DFT results

[HSE06 on r²SCAN+rVV10 geometries] Pbcn-phase Hf0.75Zr0.25O2, stress-free, one quasi-random Hf24Zr8O64 cell (remark: not checked against measurements): energy referenced to the polar Pca21 structure = 7.4 meV per formula unit
[transition-state theory on HSE06-D3(BJ)//r²SCAN+rVV10] Cl-covered Si(001)-2×1, strained by −3.0% in its plane, reaction C (second layer) + Si (top layer) → C (top layer) + Si (second layer) (direct exchange between the top two layers; the two bonded atoms swap places directly, with no adatom or vacancy to help), 2.22 nm² cell (remark: not checked against measurements): log10 of the rate constant in s⁻¹ at 400 °C = -15.2, log10 of the rate constant in s⁻¹ at 600 °C = -8.6, log10 of the rate constant in s⁻¹ at 800 °C = -4.4, log10 of the rate constant in s⁻¹ at 1000 °C = -1.6
[HISS + transition-state theory with a kT/h prefactor] near-interface N dangling bond back-bonded to three Ga atoms in Al2O3/GaN(0001), 1.1 Å into the GaN from interface 2, the N face, (000-1), of GaN against Al2O3, total charge 0, reaction: N-H → bare N + H on a nearby anion (remark: one path at one site in one model; not checked against measurements): log10 of the ZPE-corrected forward rate constant in s⁻¹ at 125 °C = -15.4, log10 of the ZPE-corrected forward rate constant in s⁻¹ at 400 °C = -3.6
[HSE06 on r²SCAN geometries] amorphous InGaZnO4 of low density (5.53 g/cm³), H that isn't a hydroxyl's at an O vacancy holding one H (charge 0; with one electron trapped on metals) (remark: not checked against measurements; a learned potential made the glass; such forms are almost never the stable ones; some sites may ionize in a larger cell): isotropic ¹H hyperfine coupling (mean over the 3 sites where it's bonded to 1 In and 1 Zn) = 83 MHz
[a mean-field microkinetic model on r²SCAN+rVV10//rev-vdW-DF2 (worse than guessing on published processes)] three-step thermal ALD of PtSi (PtF6/SiHCl3/H2) on the Si termination of PtSi(011) (axis convention b < a < c), doses: 10 Pa for 2 s then 100 Pa for 10 s then 100 Pa for 10 s, with 5 s purges (remark: this model missed its lab check; saturation is unsure, as dense layers rebuild the surface; no growth of PtSi; that may be false, as this functional puts deposition too far uphill; not yet steady; the outcome rests on a by-product's vapour pressure, which is very unsure; a gap in growth may be false, as a full layer can jam in the model): net Pt growth per cycle at 200 °C = 0.00 atoms/nm², net Si growth per cycle at 200 °C = 0.00 atoms/nm²
[detailed balance with unit sticking on rev-vdW-DF2] SiCl2 adsorbed on Ni/Si-terminated NiSi(111) (remark: this method missed its lab check on binding energies): log10 k_des (s⁻¹) at 200 °C = -7.6, log10 k_des (s⁻¹) at 300 °C = -3.3, log10 k_des (s⁻¹) at 400 °C = -0.4
[harmonic transition-state theory on optB88-vdW//rev-vdW-DF2] hydrogen abstraction from CH3CH2OH* by hfac* yielding CH3CH2O* and Hhfac* on the (111) face of iridium, Hhfac: hexafluoroacetylacetone (enol), hfac: hexafluoroacetylacetonate (remark: the same calculation in rev-vdW-DF2 missed its lab check on barriers): log₁₀(k_−1/s⁻¹), reverse step, per site with θ = 1 for each reacting adsorbate, T = 300 °C = 13.1
[r²SCAN-D4//ωB97X-D3(BJ)] the gas-phase dissociative electron attachment e⁻ + CrO2HEt → CrO2H⁻ + C2H5 (remark: not checked against measurements; the double hybrid and the other functionals disagree): thermochemical onset at 0 K = -0.32 eV